Simulation summary

Formula	Space group	Case	Functional	Remark	Result
Fe₇Co₂	#164	(101̄0) face, film thickness 3.4 Å	hybrid DFT (HSE06)	-	electronic density of states near the Fermi level (within about 0.2 eV) 0.298 states/eV per atom; spin polarization P close to the Fermi level -8.06 %; largest local spin magnetic moment μ_spin 3.237 μ_B
Nb7AlB6	C2	middle pair	hybrid DFT (HSE06)	-	electronic density of states near the Fermi level (within about 0.4 eV) 0.210 states/eV per atom
MoGeSi	P4/nmm	neutral Si vacancy, 24-atom cell, from the pure elements	MS1	doubtful: it includes the strain energy of another functional's geometry	energy of formation 2.55 eV
Ti₂Sn₃S₄Se₆	#8	-	r²SCAN+D3(BJ)	-	formation energy from the elements -0.83 eV/atom
MgZnSn₃O₈	#8	neutral vacancy on the Sn sublattice (V_{Sn}) (site 1 of 2), 26-site supercell	hybrid DFT (HSE06)	-	average nearest-neighbor outward relaxation at the defect site 0.157 angstrom; maximum atomic displacement in the host lattice 0.328 angstrom
Ir₂PdGa₃	#123	(110) face, film thickness 10.3 Å	r²SCAN+D3(BJ)+SOC	-	electronic density of states near the Fermi level (within about 0.2 eV) 0.395 states/eV per atom
Sr₂Zn₄AlGe₃	#115	-	DFT (r2SCAN)	-	unit cell dimension a 4.295 angstrom; c-axis lattice parameter 10.88 angstrom
helvite (Be₃Mn₄Si₃O₁₂S)	-	-	HISS	not the ground state	largest local spin magnetic moment μ_spin 4.356 μ_B
Y₂Pt₆Al	#12	-	PET-MAD-S 1.6 (machine-learned potential)	without LO-TO splitting	highest Γ-point phonon frequency 427 cm⁻¹
SrCaNF	#160	(112̄0) face, film thickness 10.8 Å	sX-LDA	-	calculated electronic band gap 1.17 eV
ordered InP₀.₄As₀.₆	#119	(100) face, film thickness 8.5 Å	r²SCAN+D4	-	VBM depth below vacuum 5.21 eV
Na₂CdGeSe₄	#82	Sb at the Ge position (Sb_{Ge}), substituted fraction x = 1/4	DD-r²SCANH	doubtful	calculated maximum gap around the Fermi energy 1.196 eV
ScMn₂Al₅	#139	(100) face, film thickness 3.9 Å	DFT (r2SCAN)	-	magnetization M 0.97 μ_B/atom
Mg₂ZnS₃	#9	In at the Mg position (In_{Mg}) (site 2 of 2), substituted fraction x = 1/12	DD-PBE0	-	calculated maximum gap around the Fermi energy 2.600 eV; calculated energy of the lowest unoccupied state relative to the highest occupied state 1.047 eV; total spin magnetic moment of the cell 1 μ_B; largest local spin magnetic moment μ_spin 0.246 μ_B
Y₆In₂C	#225	-	DFT (PBEsol)	-	minimum optical phonon frequency ω_min at the Γ point (imaginary modes negative) 53.91 cm⁻¹
MnAu14Ge	Amm2	neutral Mn interstitial, 32-atom cell, from the pure elements	DFT-LDA	doubtful: it includes the strain energy of another functional's geometry	energy of formation 1.58 eV
Ba₃Sn₈Bi	#156	-	TM	-	electronic density of states near the Fermi level (within about 0.4 eV) 0.482 states/eV per atom
Y₆Al₂O	#225	(111) face, film thickness 10.9 Å	DFT (r2SCAN)	-	E_vac − E_F 3.57 eV
TaW6	R-3	(10-10) surface, 3.4 Å film	r²SCAN+D3(BJ)	-	electronic density of states near the Fermi level (within about 0.2 eV) 1.050 states/eV per atom
ScTi₃	#59	(001) face, film thickness 10.4 Å	DFT (r2SCAN)	-	calculated electronic band gap 0.00 eV
Y₂CN₂O₂	#164	(112̄0) face, film thickness 3.7 Å	DFT (r2SCAN)	-	calculated electronic band gap 3.96 eV
Sc₃TeSe	#11	(010) face, film thickness 5.8 Å	DFT-LDA	doubtful: it includes the strain energy of another functional's geometry	surface formation energy 1.31 J/m2
Pd₄AuSn	#12	(110) face, film thickness 3.6 Å	PET-MAD-S 1.6 (machine-learned potential)	-	surface formation energy 1.52 J/m2
M'-LuTaO₄	#13	neutral vacancy on the Ta sublattice (V_{Ta}), 24-site supercell	DFT (PBEsol)	-	total spin magnetic moment of the cell 5 μ_B; largest local spin magnetic moment μ_spin 0.869 μ_B